We ran r2SCAN+rVV10 on a polar o-phase (Pca21) ZrO2 (011) film with 8 layers of metal ions and vacuum on both sides (polar axis: c, positive face: 1 × (O → N) per cell, negative face: 1 × (O → F) per cell, cell area: 38 Å²) (remark: not checked against measurements) and found that its interlayer relaxation between cation layers 1 and 2 relative to the bulk (numbered from the positive polar surface) is -33.0 %, its interlayer relaxation between cation layers 2 and 3 relative to the bulk (numbered from the positive polar surface) is 18.7 %, its interlayer relaxation between cation layers 3 and 4 relative to the bulk (numbered from the positive polar surface) is -4.6 %, its interlayer relaxation between cation layers 4 and 5 relative to the bulk (numbered from the positive polar surface) is 3.4 %, its interlayer relaxation between cation layers 5 and 6 relative to the bulk (numbered from the positive polar surface) is -2.1 % and its interlayer relaxation between cation layers 6 and 7 relative to the bulk (numbered from the positive polar surface) is 5.0 %.
When a polar o-phase (Pca21) HfO2 (101) film with 8 layers of metal ions and vacuum on both sides (polar axis ∥ c, biaxial strain ε = +3%, 1 × (OH⁻ on the +P face, H⁺ on the −P face) added per 39 Å² surface cell) is calculated with r2SCAN+rVV10 (remark: not checked against measurements), the interlayer relaxation between cation layers 1 and 2 relative to the bulk (numbered from the positive polar surface) is -25.5 %, the interlayer relaxation between cation layers 2 and 3 relative to the bulk (numbered from the positive polar surface) is 10.7 %, the interlayer relaxation between cation layers 3 and 4 relative to the bulk (numbered from the positive polar surface) is -3.2 %, the interlayer relaxation between cation layers 4 and 5 relative to the bulk (numbered from the positive polar surface) is 2.1 %, the interlayer relaxation between cation layers 5 and 6 relative to the bulk (numbered from the positive polar surface) is -2.5 % and the interlayer relaxation between cation layers 6 and 7 relative to the bulk (numbered from the positive polar surface) is 6.7 %.